compound & space group & case & functional & tensile surface stress τ averaged over in-plane directions [N/m] \\
\hline
(010)-oriented InHgCuTe3 surface & Cm & outermost layer InHgCuTe3, subsurface InHgCuTe3 & r2SCAN+rVV10 & 0.4 \\
Zr3Pt4 & R-3 & (11-20) surface, ending in half a plane of Pt over Zr & r2SCAN meta-GGA & 1.6 \\
(001)-oriented ZrSc3O6 surface & P21/m & outermost layer O, subsurface ScO & r2SCAN meta-GGA & -0.5 \\
Ba7Ge6 & Pnma & (001) surface, ending in 2 Ba (out of 6 Ba) over 4 Ba (out of 6 Ba), Ge, Ge and BaGe4 & r2SCAN meta-GGA & 0.6 \\
(0001)-oriented CsVS2O8 surface & P-3 & outermost layer a half layer of Cs, subsurface O & r2SCAN+U & 0.0 \\
(101)-oriented GaNb5Sb2 surface & I4/mcm & outermost layer Nb, subsurface Sb & r2SCAN meta-GGA & 1.8 \\
(100)-oriented Heusler InAu2Sm surface & - & outermost layer a half layer of Au, subsurface SmIn & r2SCAN meta-GGA & 0.5 \\
LaYTe3 & Cmcm & (021) surface, ending in half a plane of Y over Te & r2SCAN+rVV10 & -0.1 \\
(001)-oriented Fe2TbSi2 surface & I4/mmm & outermost layer a half layer of Tb, subsurface Si & r2SCAN meta-GGA & 1.8 \\
AgGaSe2 (silver gallium selenide) & Pmn21 & (110) surface, outermost layer Ga (out of GaSe), subsurface Se (out of GaSe) and Se & r2SCAN+rVV10 & -0.3 \\
(10-11)-oriented Al3RuZr2 surface & P63/mmc & outermost layer a half layer of Ru, subsurface 2 Al & r2SCAN meta-GGA & 2.4 \\
(001)-oriented Ag2GdSi2 surface & I4/mmm & outermost layer a half layer of Ag, subsurface Si & r2SCAN meta-GGA & 0.1 \\
(010)-oriented wurtz-stannite MgCu2SiS4 surface & - & outermost layer 2 S, subsurface 2 Cu & r2SCAN meta-GGA & 0.2 \\
ZnNi(CN)4 (zinc tetracyanonickelate) & P42/mcm & (100) surface, outermost layer a half layer of Zn, subsurface 2 N & r2SCAN meta-GGA & -0.4 \\
Sc5Te3 & P63/mcm & (0001) surface, ending in half a plane of Sc over Sc3Te3 & r2SCAN meta-GGA & 2.0 \\
(100)-oriented PbNiY surface & Pnma & outermost layer Y, subsurface NiPb & r2SCAN meta-GGA & 1.0 \\
(001)-oriented Mn2MoB4 surface & Immm & outermost layer Mn, subsurface B & r2SCAN meta-GGA & 0.4 \\
(101)-oriented Y3SeO7 surface & C2221 & outermost layer Y (out of Y2Se), subsurface YSe (out of Y2Se), Y, O, O and O & r2SCAN meta-GGA & 0.7 \\
SrCaCu2As2 & P-3m1 & (10-12) surface, ending in As over Cu & r2SCAN meta-GGA & 0.1 \\
(110)-oriented Nb2O2F3 surface & C2/c & outermost layer F, subsurface F, Nb and O & r2SCAN meta-GGA & 0.5 \\
(100)-oriented rock-salt tin telluride surface & Fm-3m & outermost layer SnTe, subsurface SnTe & r2SCAN+rVV10 & -0.1 \\
(100)-oriented Ti5Ge4 surface & Pnma & outermost layer 2 Ti, subsurface Ge & r2SCAN meta-GGA & 0.8 \\
(100)-oriented orthorhombic iridium monosilicide surface & - & outermost layer a half layer of Ir, subsurface Si & r2SCAN meta-GGA & 0.3 \\
(01-12)-oriented Rh3Y2Ge surface & R-3m & outermost layer a half layer of RhGe, subsurface Y & r2SCAN meta-GGA & 2.5 \\
(111)-oriented In2Pt surface & Fm-3m & outermost layer In, subsurface Pt & r2SCAN meta-GGA & 1.0 \\
MnSnVF6 & P-31c & (10-10) surface, ending in half a plane of Sn2F4 over MnV & r2SCAN+U & 0.2 \\
(NH4)2PaF7 (ammonium heptafluoroprotactinate) & P21/c & (100) surface, outermost layer H, subsurface a half layer of H2F2 and N & r2SCAN+rVV10 & 0.0 \\
(001)-oriented α-diniobium carbide surface & Pnma & outermost layer a half layer of Nb, subsurface C, C and 4 Nb & r2SCAN meta-GGA & 1.9 \\
(001)-oriented K2CdCr2O8·2H2O surface & P-1 & outermost layer H, subsurface 2 O & r2SCAN meta-GGA & 0.3 \\
Pt2B & Pnnm & (100) surface, ending in half a plane of B over 2 Pt & r2SCAN meta-GGA & 2.4 \\
InSiS3 & P-31m & (10-13) surface, ending in S over S, half a plane of Si, S, In, S and S & r2SCAN+rVV10 & 0.2 \\
(101)-oriented In2Se5 surface & I4/m & outermost layer Se, subsurface In, Se and Se & r2SCAN+rVV10 & -0.3 \\